Calculated properties

compound	symmetry	system	theory	remark	result
InLuPd	P6̄2m	-	r²SCAN + spin-orbit coupling + Boltzmann transport	the same calculation in r2SCAN missed its lab check	electron-phonon resistivity at 373 K along [100] 71.4 uOhm cm; electron-phonon resistivity at 373 K along [001] 32.9 uOhm cm; ρph,avg at 373 K (average over directions) 51.4 uOhm cm
AlB2-type ScB2	P6/mmm	-	PBEsol + Boltzmann transport	the same calculation in r2SCAN missed its lab check	electron-phonon resistivity at 373 K along [100] 10.6 uOhm cm; electron-phonon resistivity at 373 K along [001] 12.5 uOhm cm; ρph,avg at 373 K (average over directions) 11.1 uOhm cm
D022 TaNi3	I4/mmm	-	r²SCAN + Boltzmann transport	this method missed its lab check	electron-phonon resistivity at 373 K along [100] 11.3 uOhm cm; electron-phonon resistivity at 373 K along [001] 14.9 uOhm cm; ρph,avg at 373 K (average over directions) 12.3 uOhm cm
D0a MoNi₃	-	with the a axis shorter than b	r²SCAN + spin-orbit coupling + Boltzmann transport	the same calculation in r2SCAN missed its lab check	electron-phonon resistivity at 373 K along [100] 62.9 uOhm cm; ρb(373 K), phonon-limited 13.1 uOhm cm; electron-phonon resistivity at 373 K along [001] 81.3 uOhm cm; ρph,avg at 373 K (average over directions) 28.7 uOhm cm
Co₂HfSi₂	I4/mmm	-	PBEsol + Boltzmann transport	the same calculation in r2SCAN missed its lab check	electron-phonon resistivity at 373 K along [100] 24.4 uOhm cm; electron-phonon resistivity at 373 K along [001] 9.94 uOhm cm; ρph,avg at 373 K (average over directions) 16.4 uOhm cm
B₃Nb₂	Cmcm	-	PBEsol + Boltzmann transport	the same calculation in r2SCAN missed its lab check	electron-phonon resistivity at 373 K along [100] 15.0 uOhm cm; ρb(373 K), phonon-limited 20.1 uOhm cm; electron-phonon resistivity at 373 K along [001] 10.9 uOhm cm; ρph,avg at 373 K (average over directions) 14.4 uOhm cm
CaNi2Si2	I4/mmm	-	RPBE + Boltzmann transport	the same calculation in r2SCAN missed its lab check	electron-phonon resistivity at 373 K along [100] 18.7 uOhm cm; electron-phonon resistivity at 373 K along [001] 16.5 uOhm cm; ρph,avg at 373 K (average over directions) 17.9 uOhm cm
AgPPd₅	P4/mmm	-	r²SCAN + Boltzmann transport	this method missed its lab check	electron-phonon resistivity at 373 K along [100] 11.4 uOhm cm; electron-phonon resistivity at 373 K along [001] 13.7 uOhm cm; ρph,avg at 373 K (average over directions) 12.1 uOhm cm
Cu₂Sc	I4/mmm	-	RPBE + Boltzmann transport	the same calculation in r2SCAN missed its lab check	electron-phonon resistivity at 373 K along [100] 15.2 uOhm cm; electron-phonon resistivity at 373 K along [001] 16.5 uOhm cm; ρph,avg at 373 K (average over directions) 15.6 uOhm cm
Al₈Mo₃	C2/m	-	r²SCAN + Boltzmann transport	this method missed its lab check; it has a gap in HSE06, so may be no metal	ρxx at 373 K (phonon-limited, along a) 214 uOhm cm; intrinsic (phonon) resistivity ρyy along b at 373 K 447 uOhm cm; phonon-limited resistivity at 373 K, zz component 210 uOhm cm; xz element of the intrinsic (phonon) resistivity tensor at 373 K -51.9 uOhm cm; ρph,avg at 373 K (average over directions) 245 uOhm cm
4H hexagonal metallic silver	-	-	r²SCAN + Boltzmann transport	-	electron-phonon resistivity at 373 K along [100] 2.47 uOhm cm; electron-phonon resistivity at 373 K along [001] 2.38 uOhm cm; ρph,avg at 373 K (average over directions) 2.44 uOhm cm
Al₂CuMg	Cmcm	-	PBEsol + Boltzmann transport	the same calculation in r2SCAN missed its lab check	electron-phonon resistivity at 373 K along [100] 6.84 uOhm cm; ρb(373 K), phonon-limited 10.8 uOhm cm; electron-phonon resistivity at 373 K along [001] 6.15 uOhm cm; ρph,avg at 373 K (average over directions) 7.46 uOhm cm
CaNi₂P₂	I4/mmm	-	PBEsol + Boltzmann transport	the same calculation in r2SCAN missed its lab check	electron-phonon resistivity at 373 K along [100] 21.2 uOhm cm; electron-phonon resistivity at 373 K along [001] 10.7 uOhm cm; ρph,avg at 373 K (average over directions) 16.0 uOhm cm
epsilon-InNi	P6/mmm	-	PBEsol + Boltzmann transport	the same calculation in r2SCAN missed its lab check	electron-phonon resistivity at 373 K along [100] 29.6 uOhm cm; electron-phonon resistivity at 373 K along [001] 4.40 uOhm cm; ρph,avg at 373 K (average over directions) 10.2 uOhm cm
aluminium diboride	P6/mmm	-	PBEsol + Boltzmann transport	the same calculation in r2SCAN missed its lab check	electron-phonon resistivity at 373 K along [100] 5.51 uOhm cm; electron-phonon resistivity at 373 K along [001] 4.73 uOhm cm; ρph,avg at 373 K (average over directions) 5.23 uOhm cm
Pt2Mo-type Ni₂V	-	-	r²SCAN + Boltzmann transport	this method missed its lab check	electron-phonon resistivity at 373 K along [100] 12.3 uOhm cm; ρb(373 K), phonon-limited 17.2 uOhm cm; electron-phonon resistivity at 373 K along [001] 54.5 uOhm cm; ρph,avg at 373 K (average over directions) 19.0 uOhm cm
Al₃Zr₄	P6/mmm	-	r²SCAN + Boltzmann transport	this method missed its lab check	electron-phonon resistivity at 373 K along [100] 38.6 uOhm cm; electron-phonon resistivity at 373 K along [001] 19.2 uOhm cm; ρph,avg at 373 K (average over directions) 28.9 uOhm cm
Al₂Pt₃Sr	P6/mmm	-	PBEsol + Boltzmann transport	the same calculation in r2SCAN missed its lab check; the lattice has imaginary phonons at 295 K in one or more functionals	electron-phonon resistivity at 373 K along [100] 34.2 uOhm cm; electron-phonon resistivity at 373 K along [001] 6.47 uOhm cm; ρph,avg at 373 K (average over directions) 14.1 uOhm cm
Rh₃W	P6₃/mmc	-	r²SCAN + Boltzmann transport	this method missed its lab check	electron-phonon resistivity at 373 K along [100] 29.2 uOhm cm; electron-phonon resistivity at 373 K along [001] 24.0 uOhm cm; ρph,avg at 373 K (average over directions) 27.2 uOhm cm
Ni3Sn-type MoRh₃	-	-	RPBE + Boltzmann transport	the same calculation in r2SCAN missed its lab check	electron-phonon resistivity at 373 K along [100] 27.0 uOhm cm; electron-phonon resistivity at 373 K along [001] 26.9 uOhm cm; ρph,avg at 373 K (average over directions) 27.0 uOhm cm
nickeline (nickel monoarsenide)	-	-	r²SCAN + Boltzmann transport	this method missed its lab check; the lattice has imaginary phonons at 295 K in one or more functionals	electron-phonon resistivity at 373 K along [100] 18.8 uOhm cm; electron-phonon resistivity at 373 K along [001] 19.2 uOhm cm; ρph,avg at 373 K (average over directions) 18.9 uOhm cm
MoP	P-6m2	-	r²SCAN + Boltzmann transport	this method missed its lab check	electron-phonon resistivity at 373 K along [100] 16.3 uOhm cm; electron-phonon resistivity at 373 K along [001] 12.1 uOhm cm; ρph,avg at 373 K (average over directions) 14.6 uOhm cm
Ru₂Si₂Y	I4/mmm	-	PBEsol + Boltzmann transport	the same calculation in r2SCAN missed its lab check	electron-phonon resistivity at 373 K along [100] 24.1 uOhm cm; electron-phonon resistivity at 373 K along [001] 13.7 uOhm cm; ρph,avg at 373 K (average over directions) 19.3 uOhm cm
CaGe₂Ni₂	I4/mmm	-	PBEsol + Boltzmann transport	the same calculation in r2SCAN missed its lab check	electron-phonon resistivity at 373 K along [100] 23.8 uOhm cm; electron-phonon resistivity at 373 K along [001] 19.6 uOhm cm; ρph,avg at 373 K (average over directions) 22.2 uOhm cm
AlB2-type MgB2	P6/mmm	-	RPBE + Boltzmann transport	the same calculation in r2SCAN missed its lab check	electron-phonon resistivity at 373 K along [100] 10.5 uOhm cm; electron-phonon resistivity at 373 K along [001] 9.79 uOhm cm; ρph,avg at 373 K (average over directions) 10.3 uOhm cm
gamma-titanium monoaluminide	-	-	RPBE + Boltzmann transport	the same calculation in r2SCAN missed its lab check	electron-phonon resistivity at 373 K along [100] 21.6 uOhm cm; electron-phonon resistivity at 373 K along [001] 38.5 uOhm cm; ρph,avg at 373 K (average over directions) 25.3 uOhm cm
Os₂Sc	P6₃/mmc	-	r²SCAN + spin-orbit coupling + Boltzmann transport	the same calculation in r2SCAN missed its lab check; the mean free path is too short for Boltzmann transport to be reliable	electron-phonon resistivity at 373 K along [100] 195 uOhm cm; electron-phonon resistivity at 373 K along [001] 71.0 uOhm cm; ρph,avg at 373 K (average over directions) 123 uOhm cm
breithauptite (NiSb)	P63/mmc	-	PBEsol + Boltzmann transport	the same calculation in r2SCAN missed its lab check	electron-phonon resistivity at 373 K along [100] 10.2 uOhm cm; electron-phonon resistivity at 373 K along [001] 13.3 uOhm cm; ρph,avg at 373 K (average over directions) 11.0 uOhm cm
Ag₂CaGe₂	I4/mmm	-	r²SCAN + Boltzmann transport	this method missed its lab check	electron-phonon resistivity at 373 K along [100] 18.0 uOhm cm; electron-phonon resistivity at 373 K along [001] 10.6 uOhm cm; ρph,avg at 373 K (average over directions) 14.6 uOhm cm
LuOs2Si2	I4/mmm	-	RPBE + Boltzmann transport	the same calculation in r2SCAN missed its lab check	electron-phonon resistivity at 373 K along [100] 27.9 uOhm cm; electron-phonon resistivity at 373 K along [001] 22.9 uOhm cm; ρph,avg at 373 K (average over directions) 26.0 uOhm cm
Al5Mo	R-3c	-	r²SCAN + spin-orbit coupling + Boltzmann transport	the same calculation in r2SCAN missed its lab check	electron-phonon resistivity at 373 K along [100] 26.3 uOhm cm; electron-phonon resistivity at 373 K along [001] 26.1 uOhm cm; ρph,avg at 373 K (average over directions) 26.2 uOhm cm
C14 Ru₂Sc	-	-	r²SCAN + spin-orbit coupling + Boltzmann transport	the same calculation in r2SCAN missed its lab check; the mean free path is too short for Boltzmann transport to be reliable	electron-phonon resistivity at 373 K along [100] 110 uOhm cm; electron-phonon resistivity at 373 K along [001] 63.2 uOhm cm; ρph,avg at 373 K (average over directions) 88.1 uOhm cm